DFT results

| formula | space group | case | method | density of states within about 0.2 eV of the Fermi level [states/eV per atom] |
|---|---|---|---|---|
| Nb2MoSe6 | C2/m | two-dimensional (2D) nanosheet, 2 layers | v2-sregTM | 0.295 |